Computed values

* orthorhombic MgFeGaO₄ (space group Imma, No. 74): r²SCAN+U K_0 179 GPa
* monoclinic MnCoSi₂ (space group P2₁, No. 4), (201) surface: r²SCAN γ_surf 1.82 J/m^2
* Ca3Al2O6 (space group I4/mmm): AFQMC on cohesion (with the RPA's size correction) AFQMC cohesive energy 5.89 eV per atom, fraction of the cohesive energy due to electron correlation 31 %
* rhombohedral MgNi₄O₈ (space group R3̄m, No. 166): HSE calculated energy band gap 1.98 eV
* tetragonal Ba₄OF₆ (space group P4₂/nmc, No. 137), (100) surface: r²SCAN γ_surf 0.48 J/m^2
* tetragonal Fe₄Pt (space group I4/mmm, No. 139), (110) surface: r²SCAN work function Φ 4.76 eV
* monoclinic Mg₅VO₆ (space group C2/m, No. 12): r²SCAN+U calculated density 3.93 g cm⁻³, ΔE vs. competing phases 10 meV/atom
* LaCrO4 (space group P21/c): HSE maximum atomic magnetic moment μ_max 0.76 Bohr magnetons, net magnetization 0.14 T, FM stabilisation energy against the most favourable competing order 0.0 meV per magnetic atom